DFT results

With optB88-vdW//rev-vdW-DF2, we obtain for Al3Hf4 in P6/mmm, hexagonal (remark: not checked against measurements) a temperature-dependent free energy of formation evaluated at 200 °C in the harmonic approximation of -0.365 eV atom⁻¹, a temperature-dependent free energy of formation evaluated at 300 °C in the harmonic approximation of -0.361 eV atom⁻¹ and a temperature-dependent free energy of formation evaluated at 400 °C in the harmonic approximation of -0.357 eV atom⁻¹.

Calculations on Zn22Hf in Fd-3m, cubic with r²SCAN+rVV10//rev-vdW-DF2 (remark: not checked against measurements) yield a temperature-dependent free energy of formation evaluated at 200 °C in the harmonic approximation of -0.059 eV atom⁻¹, a temperature-dependent free energy of formation evaluated at 300 °C in the harmonic approximation of -0.059 eV atom⁻¹ and a temperature-dependent free energy of formation evaluated at 400 °C in the harmonic approximation of -0.059 eV atom⁻¹.

With rev-vdW-DF2, we obtain for cubic Laves phase Zn2Zr (remark: not checked against measurements) a temperature-dependent free energy of formation evaluated at 200 °C in the harmonic approximation of -0.276 eV atom⁻¹, a temperature-dependent free energy of formation evaluated at 300 °C in the harmonic approximation of -0.270 eV atom⁻¹ and a temperature-dependent free energy of formation evaluated at 400 °C in the harmonic approximation of -0.264 eV atom⁻¹.

Calculations on vanadium pentachloride in P-1, triclinic with rev-vdW-DF2 (remark: not checked against measurements; has imaginary modes) yield a Gibbs formation energy at 200 °C under 1 bar Cl2, from solid V, harmonic phonons of -0.843 eV atom⁻¹, a Gibbs formation energy at 300 °C under 1 bar Cl2, from solid V, harmonic phonons of -0.780 eV atom⁻¹ and a Gibbs formation energy at 400 °C under 1 bar Cl2, from solid V, harmonic phonons of -0.717 eV atom⁻¹.

With RPBE//rev-vdW-DF2, we obtain for α-tantalum hemicarbide in P-3m1, trigonal (remark: not checked against measurements) a temperature-dependent free energy of formation evaluated at 200 °C in the harmonic approximation of -0.598 eV atom⁻¹, a temperature-dependent free energy of formation evaluated at 300 °C in the harmonic approximation of -0.593 eV atom⁻¹ and a temperature-dependent free energy of formation evaluated at 400 °C in the harmonic approximation of -0.588 eV atom⁻¹.

With RPBE//rev-vdW-DF2, we obtain for cupric bromide in C2/m, monoclinic (remark: not checked against measurements; has imaginary modes; open d shells are described poorly without a U) a Gibbs formation energy at 200 °C under 1 bar Br2, from solid Cu, harmonic phonons of -0.055 eV atom⁻¹, a Gibbs formation energy at 300 °C under 1 bar Br2, from solid Cu, harmonic phonons of -0.012 eV atom⁻¹ and a Gibbs formation energy at 400 °C under 1 bar Br2, from solid Cu, harmonic phonons of 0.030 eV atom⁻¹.

With optB88-vdW//rev-vdW-DF2, we obtain for α-boron trioxide in P3_121, trigonal (remark: not checked against measurements; has imaginary modes) a ΔGf at T = 200 °C, p(O2) = 1 bar (harmonic, reference states: α-B, O2 gas) of -2.269 eV atom⁻¹, a ΔGf at T = 300 °C, p(O2) = 1 bar (harmonic, reference states: α-B, O2 gas) of -2.214 eV atom⁻¹ and a ΔGf at T = 400 °C, p(O2) = 1 bar (harmonic, reference states: α-B, O2 gas) of -2.161 eV atom⁻¹.

Calculations on tetragonal pentatantalum trisilicide with rev-vdW-DF2 (remark: not checked against measurements) yield a temperature-dependent free energy of formation evaluated at 200 °C in the harmonic approximation of -0.557 eV atom⁻¹, a temperature-dependent free energy of formation evaluated at 300 °C in the harmonic approximation of -0.552 eV atom⁻¹ and a temperature-dependent free energy of formation evaluated at 400 °C in the harmonic approximation of -0.547 eV atom⁻¹.

With rev-vdW-DF2, we obtain for gamma-Zn11Co2 (remark: not checked against measurements) a temperature-dependent free energy of formation evaluated at 200 °C in the harmonic approximation of -0.066 eV atom⁻¹, a temperature-dependent free energy of formation evaluated at 300 °C in the harmonic approximation of -0.062 eV atom⁻¹ and a temperature-dependent free energy of formation evaluated at 400 °C in the harmonic approximation of -0.058 eV atom⁻¹.

With rev-vdW-DF2, we obtain for tungsten difluoride dioxide in Cmcm, orthorhombic (remark: not checked against measurements; has imaginary modes) a ΔGf at 200 °C (harmonic phonons) relative to solid W, O2(g) at 1 bar and F2(g) at 1 bar of -2.197 eV atom⁻¹, a ΔGf at 300 °C (harmonic phonons) relative to solid W, O2(g) at 1 bar and F2(g) at 1 bar of -2.131 eV atom⁻¹ and a ΔGf at 400 °C (harmonic phonons) relative to solid W, O2(g) at 1 bar and F2(g) at 1 bar of -2.065 eV atom⁻¹.

With r²SCAN+rVV10//rev-vdW-DF2, we obtain for Ti3O in P-31c, trigonal (remark: not checked against measurements) a Gibbs formation energy at 200 °C under 1 bar O2, from solid Ti, harmonic phonons of -1.437 eV atom⁻¹, a Gibbs formation energy at 300 °C under 1 bar O2, from solid Ti, harmonic phonons of -1.409 eV atom⁻¹ and a Gibbs formation energy at 400 °C under 1 bar O2, from solid Ti, harmonic phonons of -1.381 eV atom⁻¹.

Calculations on dimolybdenum nitride in I4_1/amd, tetragonal with rev-vdW-DF2 (remark: not checked against measurements; has imaginary modes) yield a Gibbs formation energy at 200 °C under 1 bar N2, from solid Mo, harmonic phonons of -0.258 eV atom⁻¹, a Gibbs formation energy at 300 °C under 1 bar N2, from solid Mo, harmonic phonons of -0.232 eV atom⁻¹ and a Gibbs formation energy at 400 °C under 1 bar N2, from solid Mo, harmonic phonons of -0.207 eV atom⁻¹.

Calculations on AlB2-type niobium diboride with RPBE//rev-vdW-DF2 (remark: not checked against measurements) yield a temperature-dependent free energy of formation evaluated at 200 °C in the harmonic approximation of -0.715 eV atom⁻¹, a temperature-dependent free energy of formation evaluated at 300 °C in the harmonic approximation of -0.713 eV atom⁻¹ and a temperature-dependent free energy of formation evaluated at 400 °C in the harmonic approximation of -0.712 eV atom⁻¹.

Calculations on alpha-zinc phosphide in P4_2/nmc, tetragonal with optB88-vdW//rev-vdW-DF2 (remark: not checked against measurements) yield a ΔGf(200 °C) in the harmonic approximation, relative to solid Zn and black P of -0.227 eV atom⁻¹, a ΔGf(300 °C) in the harmonic approximation, relative to solid Zn and black P of -0.230 eV atom⁻¹ and a ΔGf(400 °C) in the harmonic approximation, relative to solid Zn and black P of -0.232 eV atom⁻¹.

With RPBE//rev-vdW-DF2, we obtain for CaF2-type cobalt disilicide (remark: not checked against measurements) a temperature-dependent free energy of formation evaluated at 200 °C in the harmonic approximation of -0.414 eV atom⁻¹, a temperature-dependent free energy of formation evaluated at 300 °C in the harmonic approximation of -0.413 eV atom⁻¹ and a temperature-dependent free energy of formation evaluated at 400 °C in the harmonic approximation of -0.413 eV atom⁻¹.

With RPBE//rev-vdW-DF2, we obtain for ZrZn22 in Fd-3m (remark: not checked against measurements) a temperature-dependent free energy of formation evaluated at 200 °C in the harmonic approximation of -0.058 eV atom⁻¹, a temperature-dependent free energy of formation evaluated at 300 °C in the harmonic approximation of -0.058 eV atom⁻¹ and a temperature-dependent free energy of formation evaluated at 400 °C in the harmonic approximation of -0.057 eV atom⁻¹.

Calculations on Nb5N6 in P6_3/mcm, hexagonal with r²SCAN+rVV10//rev-vdW-DF2 (remark: not checked against measurements) yield a Gibbs formation energy at 200 °C under 1 bar N2, from solid Nb, harmonic phonons of -1.096 eV atom⁻¹, a Gibbs formation energy at 300 °C under 1 bar N2, from solid Nb, harmonic phonons of -1.042 eV atom⁻¹ and a Gibbs formation energy at 400 °C under 1 bar N2, from solid Nb, harmonic phonons of -0.989 eV atom⁻¹.

Calculations on Ta3P in P42/nbc with RPBE//rev-vdW-DF2 (remark: not checked against measurements) yield a ΔGf(200 °C) in the harmonic approximation, relative to solid Ta and black P of -0.578 eV atom⁻¹, a ΔGf(300 °C) in the harmonic approximation, relative to solid Ta and black P of -0.573 eV atom⁻¹ and a ΔGf(400 °C) in the harmonic approximation, relative to solid Ta and black P of -0.568 eV atom⁻¹.

With rev-vdW-DF2, we obtain for alpha-aluminum oxide in R-3c, rhombohedral (remark: not checked against measurements) a Gibbs formation energy at 200 °C under 1 bar O2, from solid Al, harmonic phonons of -2.883 eV atom⁻¹, a Gibbs formation energy at 300 °C under 1 bar O2, from solid Al, harmonic phonons of -2.819 eV atom⁻¹ and a Gibbs formation energy at 400 °C under 1 bar O2, from solid Al, harmonic phonons of -2.756 eV atom⁻¹.

Calculations on Zr5Si4 in P41212 with rev-vdW-DF2 (remark: not checked against measurements) yield a temperature-dependent free energy of formation evaluated at 200 °C in the harmonic approximation of -0.887 eV atom⁻¹, a temperature-dependent free energy of formation evaluated at 300 °C in the harmonic approximation of -0.882 eV atom⁻¹ and a temperature-dependent free energy of formation evaluated at 400 °C in the harmonic approximation of -0.878 eV atom⁻¹.

Calculations on tungsten diiodide in Cmce, orthorhombic with optB88-vdW//rev-vdW-DF2 (remark: not checked against measurements) yield a Gibbs formation energy at 200 °C under 1 bar I2, from solid W, harmonic phonons of -0.208 eV atom⁻¹, a Gibbs formation energy at 300 °C under 1 bar I2, from solid W, harmonic phonons of -0.154 eV atom⁻¹ and a Gibbs formation energy at 400 °C under 1 bar I2, from solid W, harmonic phonons of -0.101 eV atom⁻¹.

With RPBE//rev-vdW-DF2, we obtain for fluorite-type nickel disilicide (remark: not checked against measurements) a temperature-dependent free energy of formation evaluated at 200 °C in the harmonic approximation of -0.325 eV atom⁻¹, a temperature-dependent free energy of formation evaluated at 300 °C in the harmonic approximation of -0.326 eV atom⁻¹ and a temperature-dependent free energy of formation evaluated at 400 °C in the harmonic approximation of -0.327 eV atom⁻¹.

Calculations on ScCl3 in R-3 with r²SCAN+rVV10//rev-vdW-DF2 (remark: not checked against measurements; has imaginary modes; counts from a magnetic state of an element, which rev-vdW-DF2 finds nonmagnetic) yield a Gibbs formation energy at 200 °C under 1 bar Cl2, from solid Sc, harmonic phonons of -2.212 eV atom⁻¹, a Gibbs formation energy at 300 °C under 1 bar Cl2, from solid Sc, harmonic phonons of -2.153 eV atom⁻¹ and a Gibbs formation energy at 400 °C under 1 bar Cl2, from solid Sc, harmonic phonons of -2.096 eV atom⁻¹.

Calculations on anti-NiAs-type MoH with rev-vdW-DF2 (remark: not checked against measurements) yield a Gibbs formation energy at 200 °C under 1 bar H2, from solid Mo, harmonic phonons of 0.143 eV atom⁻¹, a Gibbs formation energy at 300 °C under 1 bar H2, from solid Mo, harmonic phonons of 0.176 eV atom⁻¹ and a Gibbs formation energy at 400 °C under 1 bar H2, from solid Mo, harmonic phonons of 0.208 eV atom⁻¹.

Calculations on rhombohedral boron carbide with rev-vdW-DF2 (remark: not checked against measurements) yield a temperature-dependent free energy of formation evaluated at 200 °C in the harmonic approximation of -0.045 eV atom⁻¹, a temperature-dependent free energy of formation evaluated at 300 °C in the harmonic approximation of -0.045 eV atom⁻¹ and a temperature-dependent free energy of formation evaluated at 400 °C in the harmonic approximation of -0.045 eV atom⁻¹.

With rev-vdW-DF2, we obtain for niobium monoxide in Pm-3m, cubic (remark: not checked against measurements; has imaginary modes) a Gibbs formation energy at 200 °C under 1 bar O2, from solid Nb, harmonic phonons of -1.926 eV atom⁻¹, a Gibbs formation energy at 300 °C under 1 bar O2, from solid Nb, harmonic phonons of -1.879 eV atom⁻¹ and a Gibbs formation energy at 400 °C under 1 bar O2, from solid Nb, harmonic phonons of -1.832 eV atom⁻¹.

Calculations on pyrite-type platinum diphosphide in Pa-3, cubic with RPBE//rev-vdW-DF2 (remark: not checked against measurements) yield a ΔGf(200 °C) in the harmonic approximation, relative to solid Pt and black P of -0.652 eV atom⁻¹, a ΔGf(300 °C) in the harmonic approximation, relative to solid Pt and black P of -0.643 eV atom⁻¹ and a ΔGf(400 °C) in the harmonic approximation, relative to solid Pt and black P of -0.634 eV atom⁻¹.

Calculations on Al5W in P6_322, hexagonal with rev-vdW-DF2 (remark: not checked against measurements) yield a temperature-dependent free energy of formation evaluated at 200 °C in the harmonic approximation of -0.128 eV atom⁻¹, a temperature-dependent free energy of formation evaluated at 300 °C in the harmonic approximation of -0.123 eV atom⁻¹ and a temperature-dependent free energy of formation evaluated at 400 °C in the harmonic approximation of -0.118 eV atom⁻¹.

With optB88-vdW//rev-vdW-DF2, we obtain for AlB2-type TiB2 in P6/mmm (remark: not checked against measurements) a temperature-dependent free energy of formation evaluated at 200 °C in the harmonic approximation of -1.035 eV atom⁻¹, a temperature-dependent free energy of formation evaluated at 300 °C in the harmonic approximation of -1.031 eV atom⁻¹ and a temperature-dependent free energy of formation evaluated at 400 °C in the harmonic approximation of -1.026 eV atom⁻¹.

With rev-vdW-DF2, we obtain for Magnéli phase Ti7O13 (remark: not checked against measurements; has imaginary modes; open d shells are described poorly without a U) a Gibbs formation energy at 200 °C under 1 bar O2, from solid Ti, harmonic phonons of -2.886 eV atom⁻¹, a Gibbs formation energy at 300 °C under 1 bar O2, from solid Ti, harmonic phonons of -2.826 eV atom⁻¹ and a Gibbs formation energy at 400 °C under 1 bar O2, from solid Ti, harmonic phonons of -2.767 eV atom⁻¹.

Calculations on Nb4O5 in P4_2/nmc, tetragonal with optB88-vdW//rev-vdW-DF2 (remark: not checked against measurements; open d shells are described poorly without a U) yield a Gibbs formation energy at 200 °C under 1 bar O2, from solid Nb, harmonic phonons of -2.130 eV atom⁻¹, a Gibbs formation energy at 300 °C under 1 bar O2, from solid Nb, harmonic phonons of -2.074 eV atom⁻¹ and a Gibbs formation energy at 400 °C under 1 bar O2, from solid Nb, harmonic phonons of -2.019 eV atom⁻¹.

Calculations on Ti5Si4 in P4_12_12, tetragonal with optB88-vdW//rev-vdW-DF2 (remark: not checked against measurements) yield a temperature-dependent free energy of formation evaluated at 200 °C in the harmonic approximation of -0.710 eV atom⁻¹, a temperature-dependent free energy of formation evaluated at 300 °C in the harmonic approximation of -0.706 eV atom⁻¹ and a temperature-dependent free energy of formation evaluated at 400 °C in the harmonic approximation of -0.701 eV atom⁻¹.